Crystal; System; Method; Remark; Result
Ni at the Σ9 (111)/(-1-15)[1-10] asymmetric tilt grain boundary in fcc Cu; substituting for Cu, 1.0 solute atoms per nm²; r2SCAN + Landauer transport; "this method missed its lab check on pure metals' clean boundaries; a lower structure may exist; the solute hardly binds there; the solute's site lies off the boundary plane; may not be converged"; "specific resistance added to the clean boundary's 0.007 fΩ m²; specific resistance 0.150 fΩ m²; mean electron reflection probability (incident from the (111) grain) 13.9 %; mean electron reflection probability (incident from the (-1-15) grain) 14.9 %; Landauer conductance per area 0.9611 ×10¹⁵ S/m²"
Ta at the Σ9 (221)[1-10] symmetric tilt grain boundary in fcc Rh; substituting for Rh, 1.15 solute atoms per nm²; LAK + Landauer transport; "the same calculation in r2SCAN missed its lab check on pure metals' clean boundaries; may not be converged"; "specific resistance added to the clean boundary's 0.051 fΩ m²; specific resistance 0.448 fΩ m²; mean electron reflection probability 50.4 %; Landauer conductance per area 1.126 ×10¹⁵ S/m²"
Cl substituting for Al at the Σ5 (310)[001] symmetric tilt grain boundary in θ-CuAl2; 1.1 solute atoms per nm²; r2SCAN + Landauer transport; "this method missed its lab check on pure metals' clean boundaries; may include another fault beside the boundary; may not be converged"; "specific resistance added to the clean boundary's 0.193 fΩ m²; specific resistance 0.695 fΩ m²; mean electron reflection probability 39.2 %; Landauer conductance per area 0.5635 ×10¹⁵ S/m²"
Ru at the Σ3(111)[1-10] coherent twin boundary in fcc Ir; substituting for Ir, 1.3 solute atoms per nm²; r2SCAN + Landauer transport; "this method missed its lab check on pure metals' clean boundaries; the solute hardly binds there; the solute's site lies off the boundary plane; may not be converged"; "specific resistance added to the clean boundary's 0.004 fΩ m²; specific resistance 0.102 fΩ m²; mean electron reflection probability 16.2 %; Landauer conductance per area 1.589 ×10¹⁵ S/m²"
C impurity in a Σ13 [001](510) symmetric tilt boundary of BCC W; interstitial, 3.91 solute atoms per nm²; LAK + Landauer transport; "the same calculation in r2SCAN missed its lab check on pure metals' clean boundaries; may not be converged"; "specific resistance added to the clean boundary's 0.781 fΩ m²; specific resistance 1.64 fΩ m²; mean electron reflection probability 55.9 %; Landauer conductance per area 0.3416 ×10¹⁵ S/m²"
bcc Mo Σ3(110) twist GB with Sc solute; substituting for Mo, 2.37 solute atoms per nm²; PBEsol + Landauer transport; "the same calculation in r2SCAN missed its lab check on pure metals' clean boundaries; the solute hardly binds there; the solute's site lies off the boundary plane; the solute changed the boundary's structure; may not be converged"; "specific resistance added to the clean boundary's 0.19 fΩ m²; specific resistance 0.930 fΩ m²; mean electron reflection probability 52.7 %; Landauer conductance per area 0.5665 ×10¹⁵ S/m²"
S solute at the Σ7(0001) twist GB in hcp Ru; substituting for Ru, 2.26 solute atoms per nm²; PBEsol + Landauer transport; "the same calculation in r2SCAN missed its lab check on pure metals' clean boundaries; the solute changed the boundary's structure; may not be converged"; "specific resistance added to the clean boundary's 0.023 fΩ m²; specific resistance 0.648 fΩ m²; mean electron reflection probability 52.1 %; Landauer conductance per area 0.8033 ×10¹⁵ S/m²"
Mo_Al substitution at the Σ3 (111)[1-10] STGB in CsCl-type NiAl; 1.76 solute atoms per nm²; LAK + Landauer transport; "the same calculation in r2SCAN missed its lab check on pure metals' clean boundaries; may not be converged"; "specific resistance added to the clean boundary's 0.59 fΩ m²; specific resistance 1.31 fΩ m²; mean electron reflection probability 58.5 %; Landauer conductance per area 0.4474 ×10¹⁵ S/m²"
MnP-type NiSi (011) twin boundary with Cu in place of Si; 3.01 solute atoms per nm²; r2SCAN + Landauer transport; "this method missed its lab check on pure metals' clean boundaries; the solute hardly binds there; the solute's site lies off the boundary plane; may not be converged"; "specific resistance added to the clean boundary's 0.58 fΩ m²; specific resistance 2.42 fΩ m²; mean electron reflection probability 57.6 %; Landauer conductance per area 0.2387 ×10¹⁵ S/m²"
Mn on the Si sublattice at the (101) twin in C54 TiSi₂; 2.49 solute atoms per nm², with a the shortest axis and c the longest; r2SCAN + Landauer transport; "this method missed its lab check on pure metals' clean boundaries; what a magnetic solute adds depends strongly on the functional; may not be converged"; "specific resistance added to the clean boundary's 0.295 fΩ m²; specific resistance 1.28 fΩ m²; mean electron reflection probability 45.1 %; Landauer conductance per area 0.3533 ×10¹⁵ S/m²"
titanium substituting for Co at the Σ3 (112)[1-10] symmetric tilt grain boundary in fluorite CoSi₂; 2.89 solute atoms per nm²; LAK + Landauer transport; "the same calculation in r2SCAN missed its lab check on pure metals' clean boundaries; may not be converged"; "specific resistance added to the clean boundary's 0.18 fΩ m²; specific resistance 1.98 fΩ m²; mean electron reflection probability 61.5 %; Landauer conductance per area 0.3104 ×10¹⁵ S/m²"
fcc Al Σ13 (510)[001] symmetric tilt GB with Ti at the boundary; substituting for Al, 2.46 solute atoms per nm²; PBEsol + Landauer transport; "the same calculation in r2SCAN missed its lab check on pure metals' clean boundaries; may not be converged"; "specific resistance added to the clean boundary's 0.231 fΩ m²; specific resistance 0.499 fΩ m²; mean electron reflection probability 43.3 %; Landauer conductance per area 0.8679 ×10¹⁵ S/m²"
Ta-substituted (112)[1-10] STGB (Si site) of C11b MoSi₂; 1.22 solute atoms per nm²; LAK + Landauer transport; "the same calculation in r2SCAN missed its lab check on pure metals' clean boundaries; the functionals differ widely on the added resistance; may not be converged; sensitive to the cell, as the crystal has few channels"; "specific resistance added to the clean boundary's -1.2 fΩ m²; specific resistance 15.2 fΩ m²; mean electron reflection probability 63.8 %; Landauer conductance per area 0.04208 ×10¹⁵ S/m²"